PbTe3 (P4/mmm) by r2SCAN+rVV10 -> magnetization M 0.00 μ_B/atom
Sc6Os7Al16 (Fm-3m) by r2SCAN meta-GGA -> magnetization M 0.00 μ_B/atom
BiOS (Cmce) by rev-vdW-DF2 -> magnetization M 0.00 μ_B/atom
ZrTe3 (P21/m) by r2SCAN+D4 -> magnetization M 0.00 μ_B/atom
Sc2Ti2N3 (C2/m) by DFT (PBEsol) -> magnetization M 0.00 μ_B/atom
ThCu2P2 (P-3m1) by r2SCAN meta-GGA -> magnetization M 0.00 μ_B/atom
InGa2P3 (Cc) by r2SCAN meta-GGA -> magnetization M 0.00 μ_B/atom
LaZn2 (Imma) by r2SCAN meta-GGA -> magnetization M 0.00 μ_B/atom